Computed values

- Ni3Sn-type Ti$_{3}$In, Mn substituting for Ti, 1/18 substitution: r2SCAN spin polarization near the Fermi level -2.59 %, net magnetic moment of the simulation cell (spin only) 2.759 μB, max. atomic spin moment m$_{s}$ 3.889 μB
- VSe$_{5}$ (Cmcm, orthorhombic), 2D form, 1-layer slab: MS-B86bl spin polarization near the Fermi level 41.01 %, max. atomic spin moment m$_{s}$ 1.264 μB
- La$_{3}$Cu$_{2}$BiO$_{8}$ (P4mm, tetragonal), Fe substituting for Cu (site 1 of 2), 1/4 substitution: PBEsol (remark: doubtful) spin polarization near the Fermi level -34.11 %, net magnetic moment of the simulation cell (spin only) 3.346 μB
- CoNi$_{3}$Al$_{2}$ (P4mm, tetragonal), neutral Ni monovacancy (site 2 of 3), supercell size: 24 atoms: PBEsol spin polarization near the Fermi level -24.72 %, max. atomic spin moment m$_{s}$ 0.856 μB
- Mn$_{2}$Fe$_{5}$ (P$\bar{1}$, triclinic), (001) slab, 12.3 Å thick: r2SCAN (remark: doubtful) spin polarization near the Fermi level -52.77 %
- CsCl-type iron monosilicide, Ni substituting for Fe, 1/16 substitution: r2SCAN+rVV10 spin polarization near the Fermi level 20.92 %, net magnetic moment of the simulation cell (spin only) 2.149 μB, max. atomic spin moment m$_{s}$ 0.480 μB
- vanadium(III) fluoride (Pm$\bar{3}$m, cubic), neutral F self-interstitial, supercell size: 32 atoms: r2SCAN spin polarization near the Fermi level 96.38 %, net magnetic moment of the simulation cell (spin only) 15 μB, max. atomic spin moment m$_{s}$ 1.592 μB
- RhNiCu$_{4}$ (P4/mmm, tetragonal), (110) slab, 3.6 Å thick: LDA spin polarization near the Fermi level -42.71 %, max. atomic spin moment m$_{s}$ 0.462 μB